First-principles data

Task: estimate the r²SCAN result for zirconium lead selenide (Zr5Pb3Se) in P63/mcm.
Answer: number of 4p electrons per selenium atom in filled states 4.4 and band center ε_4p − E_F of occupied Se states -5.39 eV

Q: What does r2SCAN+rVV10 give for ordered Rb2.5Li0.5Bi in P63/mmc?
A: The number of 4p electrons per rubidium atom in filled states is 6.0, the barycentre of the filled part of the Rb 4p band referenced to the valence band edge E_v is -12.25 eV, the number of 6s electrons per bismuth atom in filled states is 1.8, the barycentre of the filled part of the Bi 6s band referenced to the valence band edge E_v is -9.11 eV, the number of 6p electrons per bismuth atom in filled states is 4.7 and the barycentre of the filled part of the Bi 6p band referenced to the valence band edge E_v is -0.49 eV.